Simulation summary

[r2SCAN+rVV10] hydroxylated α-cristobalite SiO₂(101) (single silanols, 4.9 OH/nm²), gain peak (mostly the umbrella of CH3 bonded to C) in the infrared difference spectrum (after less before, reacting groups only, field normal to the surface, 20 cm-1 line width) of the step O-H* + Hf(MeCp)2Me(OMe) → O-Hf(MeCp)2(OMe)* + CH4, computational cell 1.6 nm² in area (remark: not checked against measurements; the product may have lower forms): per-cell gain in infrared absorption intensity, given as that of one equally tall line = 1.9 km/mol
[r2SCAN+rVV10] Si(100)-p(2×2) (clean, buckled dimers), gain peak (mostly the Mo-O stretch of O bonded to Mo) in the infrared difference spectrum (after less before, reacting groups only, field normal to the surface, 20 cm-1 line width) of the step MoO2Cl2 → MoO2Cl* + Cl*, computational cell 1.2 nm² in area (remark: not checked against measurements; this method's intensities are noisy on Si and Ge, and weak ones by twofold or more; the product may have lower forms): per-cell gain in infrared absorption intensity, given as that of one equally tall line = 77 km/mol
[r2SCAN+rVV10] (0001) surface of β-Si₃N₄ bearing 6.0 NH₂ and 6.0 NH per square nanometer, gain peak (mostly the scissor of NH2 bonded to two Si) in the infrared difference spectrum (after less before, reacting groups only, field normal to the surface, 20 cm-1 line width) of the step N-MoCl4* + NH3 → N-MoCl3(NH2)* + HCl (earlier: MoCl5 binds at N-H and loses Cl as HCl; one surface proton had also moved), computational cell 1.5 nm² in area (remark: not checked against measurements; the product may have lower forms): per-cell gain in infrared absorption intensity, given as that of one equally tall line = 6.7 km/mol
[r2SCAN+rVV10] hydroxylated α-Al₂O₃(0001) with a bridging OH density of 15.3 nm⁻², gain peak (mostly the O-H stretch of weakly hydrogen-bonded OH bonded to two Al; the higher in wavenumber of 2 such) in the infrared difference spectrum (after less before, reacting groups only, field normal to the surface, 20 cm-1 line width) of the step O-H* + SiMe3(NMe2) → O-SiMe3* + HNMe2, computational cell 1.4 nm² in area (remark: not checked against measurements; the product may have lower forms): per-cell gain in infrared absorption intensity, given as that of one equally tall line = 46 km/mol